Within PBEsol, AlN4Sc2Y [C2] (+1.5% equibiaxial strain in (100)) (remark: doubtful: the gap is so narrow that the bands may be inverted) is found to have an electron effective mass m* of 0.20 m0. Within LDA, O9TeW2 [Cmmm] (remark: doubtful) is found to have an electron effective mass m* of 0.23 m0. Within PBE, AlN6Sc5 [C2/m] (uniaxial strain ∥ [100]: +0.5%) (remark: doubtful: the gap is so narrow that the bands may be inverted) is found to have an electron effective mass m* of 0.26 m0. HfPtS4 [P2/m] was studied in PBE+D3(BJ), where its electron effective mass m* equals 0.43 m0. zinc-blende CdS [F-43m] (-3% equibiaxial strain in (111)) was studied in LDA, where its electron effective mass m* equals 0.09 m0. In experiments on unstrained CdS (hexagonal, P63mc), the electron mass is 0.21 m_e. Within TPSS, HgPb4S5 [I-4m2] (remark: doubtful) is found to have an electron effective mass m* of 1.04 m0. AlIn2N4Sc [Pm] (+2% equibiaxial strain in (100)) was studied in PBEsol, where its electron effective mass m* equals 0.15 m0. Mg3SSeTe [P3m1] (at p = 0.5 GPa) was studied in WC, where its electron effective mass m* equals 0.20 m0. BiBr4Cu [R-3m] was studied in PBE+D3(BJ), where its electron effective mass m* equals 0.47 m0. ScAlO3 [R-3c] (at 10 GPa) was studied in AM05 (remark: doubtful: the differences between the cells may be largely numerical noise or rounding), where its electron effective mass m* equals 2.03 m0. Within PBEsol, ScAlN2 [P3m1] (at 5 GPa) (remark: doubtful) is found to have an electron effective mass m* of 0.77 m0. Within PBEsol, CuLaS2 [P2_1/c] (at p = 4 GPa) is found to have an electron effective mass m* of 0.46 m0. Within r2SCAN, HgO6Pb2Te [Fm-3m] is found to have an electron effective mass m* of 0.27 m0. Within PBE, InHF2 [P4/mmm] (-2.4% biaxial strain in the (001) plane, other dimensions held) is found to have an electron effective mass m* of 0.31 m0. GaIn3SSe3 [P3m1] (at p = 8 GPa) was studied in PBE+D3(BJ), where its electron effective mass m* equals 0.32 m0. WMoS2Se2 [Pm] was studied in rev-vdW-DF2 (remark: doubtful), where its electron effective mass m* equals 0.53 m0. HfO6Pb2Ti [P4mm] was studied in PBEsol (remark: doubtful), where its electron effective mass m* equals 0.94 m0. F6KSnTl [P3m1] was studied in PBEsol (remark: doubtful), where its electron effective mass m* equals 1.12 m0. MgO4Zn3 [Cm] (uniaxial strain ∥ [001]: -0.5%) was studied in PBEsol, where its electron effective mass m* equals 0.20 m0. Within PW91, GeO8Si2Sn [P1] (+1.2% equibiaxial strain in (001)) is found to have an electron effective mass m* of 0.66 m0. Within rVV10, 2H-Se2W (-3% equibiaxial strain in (0001)) is found to have an electron effective mass m* of 0.42 m0. Ba2O6TiZr [P4/mmm] (-1.5% equibiaxial strain in (001)) was studied in PBE, where its electron effective mass m* equals 0.62 m0. BaSnF6 [R-3] was studied in PBEsol, where its electron effective mass m* equals 0.62 m0. Within PBE, HfMg4O8Si [C2/m] (uniaxial strain ∥ [010]: -2%) is found to have an electron effective mass m* of 0.43 m0. BaHf2O6Pb [I4mm] was studied in LDA, where its electron effective mass m* equals 0.41 m0. GeMgO3 [Cm] (uniaxial strain ∥ [100]: -0.5%) was studied in PBEsol, where its electron effective mass m* equals 0.23 m0. Within PBEsol, AlAs2Ga2P [P3m1] is found to have an electron effective mass m* of 0.08 m0. Within r2SCAN+D3(BJ), Mg2O5Zn3 [Imm2] (-1.5% equibiaxial strain in (001)) is found to have an electron effective mass m* of 0.28 m0. Within PW91, AgCl3Li2 [Immm] (+2.4% equibiaxial strain in (100)) is found to have an electron effective mass m* of 0.44 m0. BaGeMoO6 [P312] was studied in rVV10, where its electron effective mass m* equals 0.76 m0. InKTe2 [I4/mcm] was studied in GLLB-SC, where its electron effective mass m* equals 0.32 m0. Within r2SCAN, AgO3Ta [R-3c] is found to have an electron effective mass m* of 0.47 m0.